Calculated properties

[rev-vdW-DF2] the reaction Si3H8* → SiH3SiH2* + SiH3* on Si-terminated TaSi2(10-12) precovered with 7.9 CH3 per nm², 1.53 nm² cell (remark: the layer has a lower arrangement that the search missed; the surface itself rearranges; counts from the reactant's rearranged layer; the top may be too high, as its layer is in a higher form than the reactant's; further bonds break past the saddle): Si–Si distance at the transition state (breaking bond) = 2.66 Å, rigid-slab imaginary frequency at the first-order saddle point, given as a positive number = 115 cm^-1, q_Bader(ads) at the TS = -0.59 e, ZPE correction to the forward barrier = -0.04 eV
[rev-vdW-DF2] reaction Si3H8* → SiH3SiH2* + SiH3* on Co/Si-terminated CoSi(100) precovered with 1.3 iPr-amd per nm², 1.56 nm² cell, iPr-amd: N,N'-diisopropylacetamidinate: Si–Si distance at the transition state (breaking bond) = 3.57 Å, rigid-slab imaginary frequency at the first-order saddle point, given as a positive number = 133 cm^-1, q_Bader(ads) at the TS = -0.07 e, ZPE correction to the forward barrier = -0.01 eV
[rev-vdW-DF2] the reaction SiH3SiHSiH3* → SiH3SiH* + SiH3* on Si-terminated Mo5Si3(110): Si–Si distance at the transition state (breaking bond) = 3.86 Å, rigid-slab imaginary frequency at the first-order saddle point, given as a positive number = 48 cm^-1, q_Bader(ads) at the TS = -0.36 e, ZPE correction to the forward barrier = 0.02 eV